Simulation summary

CaMg2Bi2 (P-3m1, no. 164), Li substituting for Mg, 1 out of 12 by DFT (r2SCAN) → cell length a 4.733 angstrom, cell length c 7.696 angstrom, average distance from the impurity site to the 4 nearest atoms 2.918 angstrom, volumetric strain based on volume per atom -0.580 %
As2Sb2SeTe5 (Pm, no. 6), freestanding sheet, thickness 1 layer by PBE+D3(BJ) → cleavage energy Ecl 0.5 J/m²